DFT results

PET-MAD-S 1.6 (machine-learned potential) predicts that Hg3Zn3Se4Te2 (P3m1) (+1% biaxial strain in the (0001) plane) has an energy difference ΔE with respect to the unstrained lattice of 1.417 meV per atom and a mean in-plane normal stress in the tension-positive convention of 0.809 GPa.
PBEsol+U predicts that ErZrCo2 (Fm-3m) (remark: doubtful: the run may have ended in a false, metastable or unconverged electronic or spin state) has a net spin moment of 0.99 μB per atom.
EAM (force field) gives TiCu3 (Pm-3m) (remark: without LO-TO splitting) a highest phonon wavenumber at q = 0 (without LO–TO splitting) of 294 cm-1.
rVV10 gives C2H2N2S (Pnma) (at 2 GPa) a lowest ω_opt(Γ) (< 0 if imaginary) of 32.05 cm-1.
MACE-MPA-0 (machine-learned potential) predicts that NaLaO2 (sodium lanthanum oxide) (I41/amd) has a formation enthalpy of -2.83 eV/atom.
MACE-MPA-0 (machine-learned potential) predicts that TiZr3SiGe (P-6m2) has a c44 of 59.02 GPa, a polycrystalline Poisson's ratio ν (Hill average) of 0.321, a longitudinal sound velocity v_l (polycrystalline) of 5.641 km/s, a polycrystalline shear wave velocity of 2.899 km/s and a Debye temperature from elastic constants of 367.6 K.
r2SCAN+D3(BJ) gives GaAl2As3 (P3m1) (+1.2% biaxial strain in the (0001) plane) a CBM effective mass of 0.11 m0.
As measured, LiNbO3 (R3c) has a shear modulus of 68 GPa and a Young's modulus of 170 GPa. DFT-PBEsol gives LiNbO3 (R3m) an isotropic shear modulus μ (Hill approximation) of 32.68 GPa, an E_Hill of 90.98 GPa, a c11 of 238.2 GPa, a c12 of 126.6 GPa and a c13 of 87.31 GPa.